Calculated properties

At the rev-vdW-DF2 level, NbZr2TiN4 [Pmm2] shows a density of states within about 0.2 eV of the Fermi level of 0.417 states/eV per atom.